{"compound": "RbInClBr", "space_group": "P4mm, tetragonal", "method": "GW (G0W0@PBE)", "calculated smallest direct gap [eV]": 4.368}